Calculated properties

beta-PbO$_{2}$ by r²SCAN -> net magnetic moment 0.00 μB/atom
W$_{2}$Sc$_{2}$Ba$_{3}$O$_{12}$ (space group Pn-3m, No. 224), (100) facet by r²SCAN (remark: may be polar) -> surface energy 1.21 J/m2
TiSmO$_{2}$N (space group Pmc2$_{1}$, No. 26), (010) facet by the study of adsorption in HSE06+D4 (starting from r²SCAN's structures) -> adsorption energy of H2O by HSE06+D4 -0.90 eV
VNb$_{7}$N$_{12}$ (space group Pm, No. 6) by r²SCAN -> shear modulus 166 GPa, Young's modulus 424 GPa
InCsS$_{2}$ (space group C2/c, No. 15), (11-1) facet by r²SCAN -> surface energy 0.36 J/m2
Zn$_{11}$Cs$_{8}$GeS$_{16}$ (space group P1, No. 1) by r²SCAN -> volume 26.2 Å³/atom
Ti$_{2}$AlSe$_{4}$ (space group P2$_{1}$/m, No. 11), double counting: fixed, kelvin: 600 by r²SCAN+DMFT at 600 K with a fixed double counting, paramagnetic -> paramagnet's gap by DMFT 0.0 eV, paramagnet's largest lasting local moment along one axis by DMFT 0.66 μB, largest instantaneous local moment along one axis by DMFT 1.67 μB
wurtzite MgSe (space group P63mc) by HSE06+D3 -> net magnetic moment 0.00 μB/atom
YO (space group R-3m), (01-12) surface by r²SCAN+rVV10 -> surface energy 1.02 J/m2
Zr5Se8 (space group Cm) by r²SCAN+rVV10 -> shear modulus 27 GPa, Young's modulus 68 GPa
Mo$_{2}$CuLaO$_{8}$ (space group C2, No. 5) by r²SCAN -> formation energy -2.30 eV/atom
MoTeO$_{6}$ (space group P321, No. 150) by r²SCAN+U -> volume 14.0 Å³/atom